| Formula | System | Method | Remark | Result |
|---|---|---|---|---|
| α-cristobalite SiO2 (101) with silanol number α_OH = 4.9 nm⁻² (single silanols) | surface Si atom (bonded to 3 O, and to O of the adsorbate; 1.9 Å below the adsorbate-free surface's top heavy atom) beside reacted butanal (turned into C4H9O2 (with OH from the slab, on Si)), adsorbed at an areal density of 0.61/nm² | HSE06 ΔSCF on r²SCAN+rVV10 geometries | its lab check passed, but had no case like this; other products may be lower | Si 2p3/2 binding energy (referenced to the vacuum level of the adsorbate-free surface, calibrated to one measured line) 108.48 eV; Si 2p3/2 BE shift from the substrate signal -0.21 eV |
| clean Si(100)-p(2×2) surface with asymmetric dimers | surface Si atom (bonded to 3 Si, and to O of the adsorbate; 0.5 Å below the adsorbate-free surface's top heavy atom) beside intact adsorbed H2O, adsorbed at an areal density of 0.85/nm² | r²SCAN ΔSCF on r²SCAN+rVV10 geometries | - | Si 2p3/2 binding energy (referenced to the vacuum level of the adsorbate-free surface, calibrated to one measured line) 105.22 eV; Si 2p3/2 BE shift from the substrate signal 0.98 eV; initial-state contribution to the substrate-referenced silicon 2p3/2 binding-energy shift 0.85 eV; final-state relaxation term in BE(Si 2p3/2) − BE(substrate Si 2p3/2) 0.13 eV |
| clean CoSi2(111) surface with Si–Co–Si trilayer termination | surface Si atom (bonded to 3 Co and 2 Si, and to O of the adsorbate; 0.1 Å below the adsorbate-free surface's top heavy atom) beside intact adsorbed W(CO)6, adsorbed at an areal density of 0.91/nm² | PBEsol ΔSCF on r²SCAN+rVV10 geometries | its lab check passed, but had no case like this; partly dissociated, with a bond stretched by over 18%; at best metastable, as a reacted form is lower | Fermi-referenced Si 2p3/2 XPS binding energy calibrated to a single measured peak 99.80 eV; Si 2p3/2 BE shift from the substrate signal 0.23 eV |